- hydrogen interstitial in melt-quenched amorphous InGaZnO4 (270 K/ps), Δμ = 0 relative to ½H2, EF = CBM, sample 7 with 168 atoms: HSE06 (relaxed in HSE06) (remark: a learned potential made the glass; not checked against measurements) site-minimum formation energy, charge +1 -1.05 eV, ΔEf(q = -1) at the lowest-energy site, with q = -1 limited to the hydride 0.63 eV
- interstitial hydrogen in amorphous indium gallium zinc oxide (In:Ga:Zn = 3:1:2), averaged across samples, EF at the CBM, relative to half the H2 energy: DFT-HSE06 (remark: a learned potential made the glass; not checked against measurements) site-minimum formation energy, charge +1 -1.30 eV, ΔEf(q = -1) at the lowest-energy site, with q = -1 limited to the hydride 0.80 eV
- interstitial H in amorphous Ga-Zn-O with an Ga/Zn atomic ratio of 5/1, Δμ = 0 relative to ½H2, EF = CBM, sample 7 with 174 atoms: DFT-HSE06 (remark: a learned potential made the glass; not checked against measurements) site-minimum formation energy, charge +1 -0.05 eV, ΔEf(q = -1) at the lowest-energy site, with q = -1 limited to the hydride 0.54 eV
- interstitial H in amorphous In-Zn-O with an In/Zn atomic ratio of 2/1, Δμ = 0 relative to ½H2, EF = CBM, sample 8 with 168 atoms: HISS (remark: a learned potential made the glass; not checked against measurements) ΔEf(q = -1) at the lowest-energy site, with q = -1 limited to the hydride 0.77 eV, minimum E_form over sites (q = -1, hydroxyl next to 2 trapped electrons) 0.29 eV
- an O vacancy in amorphous In-Ga oxide (In:Ga = 1:5), 180-atom sample no. 4, Fermi level at the conduction band minimum, against ½O2: DFT-HSE06 (remark: a learned potential made the glass; not checked against measurements) site-minimum formation energy, charge 0 2.63 eV
- interstitial hydrogen in amorphous indium gallium zinc oxide (In:Ga:Zn = 1:1:2), Δμ = 0 relative to ½H2, EF = CBM, sample 3 with 162 atoms: DFT-HSE06 (remark: a learned potential made the glass; not checked against measurements) site-minimum formation energy, charge +1 -0.87 eV, ΔEf(q = -1) at the lowest-energy site, with q = -1 limited to the hydride 1.01 eV
- interstitial hydrogen in amorphous indium gallium zinc oxide (In:Ga:Zn = 1:2:1), Δμ = 0 relative to ½H2, EF = CBM, sample 6 with 171 atoms: DFT-HSE06 (remark: a learned potential made the glass; not checked against measurements; includes a lasting rearrangement of the glass) minimum E_form over sites (q = -1, hydroxyl next to 2 trapped electrons) 0.06 eV
- interstitial H in amorphous In-Ga oxide (In:Ga = 3:1), 180-atom sample no. 2, Fermi level at the conduction band minimum, against ½H2: HSE06 (relaxed in HSE06) (remark: a learned potential made the glass; not checked against measurements) site-minimum formation energy, charge +1 -1.33 eV, ΔEf(q = -1) at the lowest-energy site, with q = -1 limited to the hydride 0.86 eV, minimum E_form over sites (q = -1, hydroxyl next to 2 trapped electrons) 0.26 eV
- interstitial H in amorphous In2O3, 180-atom sample no. 5, Fermi level at the conduction band minimum, against ½H2: DFT-HSE06 (remark: a learned potential made the glass; not checked against measurements) site-minimum formation energy, charge +1 -1.70 eV, ΔEf(q = -1) at the lowest-energy site, with q = -1 limited to the hydride 1.07 eV, minimum E_form over sites (q = -1, hydroxyl next to 2 trapped electrons) 0.30 eV
- missing oxygen atom in amorphous Ga-Zn oxide with an Ga-to-Zn atomic ratio of 1:5, Δμ = 0 relative to ½O2, EF = CBM, sample 4 with 150 atoms: DFT-r2SCAN (remark: a learned potential made the glass; not checked against measurements) site-minimum formation energy, charge +2 2.80 eV, site-minimum formation energy, charge 0 3.00 eV
- missing oxygen atom in amorphous In-Ga-Zn oxide with In, Ga and Zn in the atomic ratio 10:1:1, Δμ = 0 relative to ½O2, EF = CBM, sample 1 with 177 atoms: DFT-r2SCAN (remark: a learned potential made the glass; not checked against measurements) site-minimum formation energy, charge +2 1.40 eV
- interstitial hydrogen in amorphous indium gallium zinc oxide (In:Ga:Zn = 1:1:4), averaged across samples, EF at the CBM, relative to half the H2 energy: DFT-HSE06 (remark: a learned potential made the glass; not checked against measurements) site-minimum formation energy, charge +1 -0.99 eV, ΔEf(q = -1) at the lowest-energy site, with q = -1 limited to the hydride 0.60 eV
- missing oxygen atom in amorphous In-Ga oxide with an In-to-Ga atomic ratio of 1:1, Δμ = 0 relative to ½O2, EF = CBM, sample 3 with 180 atoms: DD-PBE0 (remark: a learned potential made the glass; not checked against measurements) site-minimum formation energy, charge 0 2.54 eV
- an O vacancy in amorphous In-Ga-Zn oxide (In:Ga:Zn = 3:2:1), 174-atom sample no. 3, Fermi level at the conduction band minimum, against ½O2: DFT-HSE06 (remark: a learned potential made the glass; not checked against measurements) site-minimum formation energy, charge +2 1.93 eV, site-minimum formation energy, charge 0 2.64 eV
- interstitial H in amorphous In-Ga-Zn oxide (In:Ga:Zn = 5:1:6), 162-atom sample no. 2, Fermi level at the conduction band minimum, against ½H2: HSE06 (relaxed in HSE06) (remark: a learned potential made the glass; not checked against measurements; includes a lasting rearrangement of the glass) minimum E_form over sites (q = -1, hydroxyl next to 2 trapped electrons) 0.10 eV
- interstitial H in amorphous In-Zn-O with an In/Zn atomic ratio of 1/2, Δμ = 0 relative to ½H2, EF = CBM, sample 5 with 156 atoms: HSE06 (relaxed in HSE06) (remark: a learned potential made the glass; not checked against measurements) site-minimum formation energy, charge +1 -1.26 eV, ΔEf(q = -1) at the lowest-energy site, with q = -1 limited to the hydride 1.00 eV